Task: estimate the MACE-MPA-0 (machine-learned potential) result for Sr2Ag2CoO2S2 [I4/mmm].
Answer: min. optical phonon freq. at Γ (imag. as negative) 30.36 cm^-1

Q: What does GGA-PBEsol give for molybdenum diarsenide [C2/m, monoclinic] (remark: without LO-TO splitting)?
A: The highest phonon wavenumber at q = 0 (without LO–TO splitting) is 307 cm^-1.